First-principles data

Formula, Symmetry, Theory, Result
LaNi2Ge, Pmma, DFT-r2SCAN, interband part of Im ε(ω) at a photon energy of 3 eV 11; interband part of Im ε(ω) at a photon energy of 5 eV 7.4
IrGe4, Ccce, DFT-r2SCAN, free-carrier plasma frequency 3.84 eV; √⟨v_F²⟩ 6.76 ×10⁵ m/s; ρ_0λ product 24.2 ×10⁻¹⁶ Ω m²; minimum plasma energy ħω_p 2.61 eV; Drude plasma energy (maximum over directions) 4.77 eV; product of resistivity and electron mean free path along the most favourable axis 16.4 ×10⁻¹⁶ Ω m²
rhombohedral LaPt₅Sb, R3̄, DFT-r2SCAN, Sb 5s electron count per atom (filled states) 1.6; occupied Sb 5s band center relative to the Fermi level -10.17 eV; Sb 5p electron count per atom (filled states) 3.1; occupied Sb 5p band center relative to the Fermi level -4.63 eV
K2HfF6, Fm-3m, DFT-r2SCAN, energy separation between the two highest valence bands 0.00 eV
rhombohedral ordered ZrGa₀.₅Al₁.₅, R3̄m, DFT-r2SCAN, 11 component of the elastic stiffness tensor in Voigt notation 258 GPa; 12 component of the elastic stiffness tensor in Voigt notation 54.0 GPa; 13 component of the elastic stiffness tensor in Voigt notation 56.0 GPa; 33 component of the elastic stiffness tensor in Voigt notation 253 GPa; 44 component of the elastic stiffness tensor in Voigt notation 102 GPa; 14 component of the elastic stiffness tensor in Voigt notation -4.1 GPa
rhombohedral RbYbS₂, R3̄m, r2SCAN+rVV10, "CIELAB lightness L* 43; a* 2; CIELAB b* (+ yellow, − blue) -10; chroma (C*_ab) 10"
trigonal LiCeCuP₂, P3m1, r2SCAN shifted to the HSE06 gap, refractive index n (λ → ∞) 3.90; electronic contribution to the dielectric constant 15.2; n(589 nm) 4.89; zero-frequency electronic birefringence Δn(0) 0.110; birefringence (λ = 589 nm) 0.416; direct absorption onset at α = 1 μm⁻¹ 1.50 eV
cubic U₃Co₃Sb₄, I4̄3d, DFT-r2SCAN, average net Bader charge per U atom 1.41 e; average net Bader charge per Co atom -0.54 e; average net Bader charge per Sb atom -0.65 e